Calculations on ordered Zr₀.₂₅Ti₀.₇₅N [C2/m] (under uniaxial strain of +0.75% in the [001] direction) with DFT (PBE) yield a lattice constant a of 10.15 Å, a lattice constant b of 3.066 Å, a lattice constant c of 5.380 Å, a density of 5.859 g/cm³, a mean distance to the nearest neighbour of 2.118 Å and a shortest distance from N to its first shell of neighbours of 2.081 Å.
Calculations on TaLaBa₂O₆ [R3̄] (+1.5% (0001) biaxial strain) with DFT (PBE) yield a lattice constant a of 6.279 Å, a lattice constant c of 14.69 Å, a density of 6.857 g/cm³, a mean distance to the nearest neighbour of 2.213 Å, a shortest distance from Ta to its first shell of neighbours of 2.026 Å and a longest distance from Ta to its first shell of neighbours of 2.026 Å.
With DFT (PBE), we obtain for AlLaO₃ [I4/mcm] (under uniaxial strain of +1.5% in the [001] direction) a lattice constant a of 5.365 Å, a lattice constant c of 7.787 Å, a density of 6.340 g/cm³, a mean distance to the nearest neighbour of 2.046 Å, a shortest distance from Al to its first shell of neighbours of 1.915 Å and a longest distance from Al to its first shell of neighbours of 1.947 Å. Measurements on unstrained AlLaO3 (perovskite, R-3c) find a density of 6.532 g/cm³ (from unit-cell volume).
With DFT (PBEsol), we obtain for ordered CdS₀.₅Se₀.₅ [P3m1] a lattice constant a of 4.215 Å, a lattice constant c of 6.883 Å, a density of 5.265 g/cm³, a mean distance to the nearest neighbour of 2.555 Å, a shortest distance from Cd to its first shell of neighbours of 2.527 Å and a longest distance from Cd to its first shell of neighbours of 2.642 Å.
With PBE+D3(BJ), we obtain for WNbS₃Se [P3m1] (-1% (0001) biaxial strain) a lattice constant a of 3.217 Å, a lattice constant c of 12.23 Å, a density of 6.845 g/cm³, a mean distance to the nearest neighbour of 2.449 Å, a shortest distance from S to its first shell of neighbours of 2.420 Å and a longest distance from S to its first shell of neighbours of 2.432 Å.
With DFT (PBEsol), we obtain for Sc₂Te₃ [C2/c] (+3% (001) biaxial strain) (remark: doubtful) a lattice constant a of 10.02 Å.
With DFT (PBE), we obtain for Cu₂Pt [C2/m] (+2% (001) biaxial strain) a lattice constant a of 11.64 Å, a lattice constant b of 2.779 Å, a lattice constant c of 5.233 Å, a density of 13.08 g/cm³, a mean distance to the nearest neighbour of 2.578 Å and a shortest distance from Cu to its first shell of neighbours of 2.558 Å.
With DFT (PBE), we obtain for Ga4P3As [Amm2] (at 6 GPa) a lattice constant a of 3.845 Å, a lattice constant b of 7.689 Å, a lattice constant c of 10.86 Å, a density of 4.620 g/cm³, a mean distance to the nearest neighbour of 2.341 Å and a shortest distance from As to its first shell of neighbours of 2.388 Å.